RPBE predicts that an interstitial O atom in AlPt [P213] (remark: not checked against measurements) has a relative formation energy of O (most stable site = 0) under extreme Pt-rich conditions, at which a native defect forms at no energy cost of 0.10 eV, a relative formation energy of O (most stable site = 0) under extreme Al-rich conditions, at which a native defect forms at no energy cost of 1.87 eV and a formation energy relative to the most stable O site, at the midpoint of the chemical potential range of 0.98 eV. B3LYP-D4/C-PCM with no outer waters predicts that [Mg(NH2OH)(H2O)5]2+ in water (octahedral, singlet, ligand bound by 1 O on N, protonated at amine N; ligand, in any protonation state: hydroxylamine) has a bond distance d(O–H) for the H with the most positive atomic charge of 0.971 angstrom, a zero-point energy correction of 434.6 kJ/mol and a coordination number of the Mg center of 6.